Calculated properties

Y4SnBi3 in No. 221 by r²SCAN+rVV10 → average QTAIM atomic volume of Y 17.6 Å³, average QTAIM atomic volume of Sn 43.6 Å³, average QTAIM atomic volume of Bi 44.2 Å³
Mg3ZrNi4 in P4/mmm by DFT-r2SCAN → average QTAIM atomic volume of Mg 5.6 Å³, average QTAIM atomic volume of Zr 13.5 Å³, average QTAIM atomic volume of Ni 21.8 Å³
Cs2SbI5 in No. 107 by r²SCAN+rVV10 → average QTAIM atomic volume of Cs 41.2 Å³, average QTAIM atomic volume of Sb 26.9 Å³, average QTAIM atomic volume of I 51.7 Å³
Ba2YbCu4O8 in No. 65 by DFT-r2SCAN → average QTAIM atomic volume of Ba 22.1 Å³, average QTAIM atomic volume of Yb 11.8 Å³, average QTAIM atomic volume of Cu 11.1 Å³, average QTAIM atomic volume of O 12.4 Å³